Calculated properties

Calculations on an ordered monolayer of the aminosilane C16H37NSi (O-H* + R-SiMe2(NMe2) → O-SiMe2R* + HNMe2, R = dodecyl) on hydroxylated monoclinic HfO2(-111), with 2.3 terminal OH and 2.3 bridging OH per nm² (2.29 molecules per nm², 1 per cell) with optB88-vdW on rev-vdW-DF2 geometries (remark: not checked against measurements) yield an energy change per molecule on reaction of the gas with the uncoated surface (negative if energy is released) of -2.33 eV.
Calculations on monoclinic (P21/c) HfO₂ with Y on 6.25% and Ce on 3.12% of cation sites and compensating vacancies on 1.56% of O sites (stress-free, one quasi-random Hf29Y2CeO63 cell) with r2SCAN+rVV10 yield a calculated density of 9.708 g/cm^3 and an effective polar vibrational mode frequency of 335 cm⁻¹.
With transition-state theory on r2SCAN+rVV10 with RPBE's prefactor, we obtain for an isolated manganese adatom on the (111) surface of nickel subjected to 1.5% tensile biaxial strain (remark: not checked against measurements; only a scale, as the barrier is under 3 kT) a per-path rate constant for hopping in the lowest-barrier direction at 100 °C of 1.6e+11 s⁻¹, a per-path rate constant for hopping in the lowest-barrier direction at 250 °C of 3.2e+11 s⁻¹ and a per-path rate constant for hopping in the lowest-barrier direction at 400 °C of 4.7e+11 s⁻¹.
With rev-vdW-DF2, we obtain for the band of the symmetric N-H stretch of NH2 bonded to Hf (one mode per cell) at the reacting site before the step N-HfCl2(NH2)* + NH3 → N-HfCl(NH2)2* + HCl (earlier: HfCl4 binds at N-H and loses Cl as HCl, then NH3 replaces the grafted group's Cl with NH2, releasing HCl) on NH₂/NH-terminated β-Si₃N₄(0001) (6.0 NH₂ nm⁻², 6.0 NH nm⁻²) (1.5 nm² cell) (remark: such values missed their lab check in r2SCAN+rVV10) a wave number (harmonic) of 3341 cm⁻¹.
With rev-vdW-DF2, we obtain for Ni(Me-amd)2 adsorbed on Ni/Si-terminated NiSi(111) precovered with 1.3 Me-amd per nm² (1.54 nm² cell, Me-amd: N,N'-dimethylacetamidinate) (remark: this method missed its lab check on clean surfaces) an adsorption energy (negative values indicate binding) of -4.23 eV and an E_ads − E_ads(clean surface), positive if weaker of 0.65 eV.
With HISS, we obtain for Al on Ga's site with added H near the interface of amorphous Al2O3 on β-Ga2O3(-201) (0.5 Å into the β-Ga2O3 from interface 1) (remark: one site in one model; not checked against measurements) a passivation reaction energy (negative if exothermic) exchanging atoms with H2 molecules (Fermi level at mid-gap of β-Ga2O3) of -1.31 eV.
With binary-encounter-Bethe (BEB) theory on G0W0 levels//ωB97X-D3(BJ), we obtain for gaseous P(CF3)2 (name: bis(trifluoromethyl)phosphorus) (remark: not checked against measurements) a rate coefficient for ionization by electron impact (Maxwell–Boltzmann distribution, k_BT_e = 2 eV) of 8.1e-17 m³/s, a rate coefficient for ionization by electron impact (Maxwell–Boltzmann distribution, k_BT_e = 3 eV) of 9.1e-16 m³/s, a rate coefficient for ionization by electron impact (Maxwell–Boltzmann distribution, k_BT_e = 5 eV) of 8.1e-15 m³/s and a rate coefficient for ionization by electron impact (Maxwell–Boltzmann distribution, k_BT_e = 10 eV) of 5.7e-14 m³/s.
With HSE06, we obtain for the hafnium–germanium complex (Hf_Al–Ge_Al) in Al1 N1 (in its lowest form at each charge) (remark: not checked against measurements) a lowest principal elastic dipole moment at charge -2 and E_F = E_v (positive sign: defect expands the lattice) of 12.9 eV, a middle of the three eigenvalues of the elastic dipole P, charge state q = -2, Fermi level pinned at the VBM, P > 0 for expansion of 28.6 eV and a highest elastic dipole principal value for the defect with charge -2, Fermi level at the top of the valence band (expansion positive) of 31.0 eV.
Calculations on the metal with the most spin at an O vacancy holding one H (charge 0; with one electron trapped on metals) in a-InGaO (In:Ga = 1:5) with LAK on r2SCAN geometries (remark: not checked against measurements; a learned potential made the glass; the isotropic part lacks core polarization; such forms are almost never the stable ones; some sites may ionize in a larger cell; some sites aren't minima in HSE06; some sites have a separate and much higher structure than the next lower charge's) yield an isotropic ¹¹⁵In hfcc, mean across 8 sites where it is In of 4258 MHz, a minimum ¹¹⁵In a_iso across the 8 sites where that metal is indium of 2614 MHz, a ¹¹⁵In isotropic hyperfine constant A_iso (highest of the 8 sites at which that atom is In) of 6592 MHz and a 1σ dispersion of A_iso(¹¹⁵In) among 8 sites where that is In of 1454 MHz.
Calculations on the gas-phase dissociation AsMe2(OtBu)⁻ → AsMe2⁻ + OtBu with ωB97M-V//ωB97X-D3(BJ) (remark: not checked against measurements; the ion is at best metastable) yield a dissociation energy (T = 0 K) of 1.85 eV.
With RPBE on r2SCAN geometries, we obtain for vacancy-mediated migration of iron in Co1 Si2 in Fm3̄m, #225 (on Co's site, paired with a vacancy of Co) (remark: not checked against measurements) an E_b(solute–vacancy), with E_b > 0 for attraction of 0.07 eV.
With optB88-vdW//rev-vdW-DF2, we obtain for the reaction MoF6(g) + 21/2 SiH2Cl2(g) → MoSi2(s) + 3/2 SiF4(g) + 7 SiHCl3(g) + 7 H2(g) (remark: this method missed its lab check, putting depositions too far uphill) a ZPE-uncorrected reaction energy (electronic energies only) of -7.73 eV, a Gibbs free energy change at 200 °C for gaseous reactants and products each at 1 bar of -9.42 eV, a Gibbs free energy change at 300 °C for gaseous reactants and products each at 1 bar of -9.72 eV and a Gibbs free energy change at 400 °C for gaseous reactants and products each at 1 bar of -10.03 eV.
With RPBE, we obtain for F diffusion in bulk fcc Ir (remark: the same calculation in r2SCAN missed its lab check) an overall diffusion activation energy (migration plus any defect formation) of 2.81 eV.
Calculations on an O atom (in C2H5OZn; bonded to C and Zn) of the adsorbed product of the step O-ZnEt* + N2O → O-Zn(OEt)* + N2 (earlier: ZnEt2 binds at O-H and loses Et as C2H6) on hydroxylated wurtzite ZnO(0001) with a bridging OH density of 5.6 × 10¹⁴ cm⁻² (coverage 0.92 per nm²) with PBEsol ΔSCF on r2SCAN+rVV10 geometries (remark: not checked against measurements; the slab has an unscreened polarization field; the product may have lower forms) yield an O 1s XPS chemical shift referenced to the O atom bonded to N in the free N₂O molecule of -7.96 eV.
Calculations on a surface O atom (bonded to H and Ga, and to Ga of the adsorbate; 0.3 Å below the adsorbate-free surface's top heavy atom) beside the adsorbed product of the step O-GaEt2* + H2O → O-GaEt(OH)* + C2H6 (earlier: GaEt3 binds at O-H and loses Et as C2H6) on hydroxylated β-Ga2O3(010), with 5.8 terminal OH and 5.8 bridging OH per nm² (coverage 0.73 per nm²) with HSE06 ΔSCF on r2SCAN+rVV10 geometries (remark: its lab check passed, but had no case like this; the product may have lower forms) yield an O 1s BE (vs. E_vac of the adsorbate-free surface, one-point calibration to experiment) of 537.90 eV and an oxygen 1s core-electron binding energy shift (ΔCEBE) from the same level in the substrate of 2.14 eV.
Calculations on an ordered monolayer of the phosphonic acid C10H6F17O3P (R-PO(OH)2 → RPO3* + H2, R = 1H,1H,2H,2H-perfluorodecyl) on bare Al(111) (2.42 molecules per nm², 1 per cell) with r2SCAN+rVV10 on rev-vdW-DF2 geometries (remark: not checked against measurements) yield a work function of the bare surface of 4.16 eV.